First-principles data

Crystal; Space group; Method; Mean interatomic distance between cesium and its 8 nearest neighbouring atoms [Å]
CsAlTe2; C2/c, no. 15; r2SCAN; 4.067